Ru_5 cluster on a 1T-SnS2 monolayer, lowest-energy 3D or upright configuration by r2SCAN+rVV10 => shortest Ru-Ru distance within the cluster 2.43 Å, shortest distance to a surface S atom 2.19 Å, net Bader charge on the cluster 1.14 e, net Hirshfeld spin moment on the cluster 2.2 μB, adhesion energy against the free cluster frozen in this shape (positive if bound) 10.61 eV
supported Ru_5 cluster on bare m-HfO2(-111), lowest-energy flat-lying configuration by r2SCAN+rVV10 => shortest Ru-Ru distance within the cluster 2.23 Å, shortest distance to a surface O atom 2.00 Å, net Bader charge on the cluster 0.21 e, net Hirshfeld spin moment on the cluster 1.6 μB, adhesion energy against the free cluster frozen in this shape (positive if bound) 6.96 eV
6-atom ruthenium cluster supported on clean CoSi2(111) with Si-Co-Si trilayer termination, lowest-energy 3D or upright configuration by r2SCAN+rVV10 => shortest Ru-Ru distance within the cluster 2.50 Å, shortest distance to a surface Si atom 2.31 Å, net Bader charge on the cluster -2.33 e, net Hirshfeld spin moment on the cluster 4.8 μB, adhesion energy against the free cluster frozen in this shape (positive if bound) 20.92 eV
a 6-atom Ru cluster on bare β-Si3N4(0001), lowest heaped or upright form by r2SCAN+rVV10 (remark: the surface is metastable, as it has a lower form) => shortest Ru-Ru distance within the cluster 2.21 Å, shortest distance to a surface N atom 1.94 Å, net Bader charge on the cluster 0.53 e, net Hirshfeld spin moment on the cluster 4.0 μB, adhesion energy against the free cluster frozen in this shape (positive if bound) 17.09 eV
5-atom Ru cluster on CH3-covered Si(111) with full coverage of one CH3 on each top-layer Si atom, lowest-energy 3D or upright configuration by r2SCAN+rVV10 => shortest Ru-Ru distance within the cluster 2.24 Å, shortest distance to a surface H atom 1.94 Å, net Bader charge on the cluster 0.13 e, net Hirshfeld spin moment on the cluster 0.1 μB, adhesion energy against the free cluster frozen in this shape (positive if bound) 1.55 eV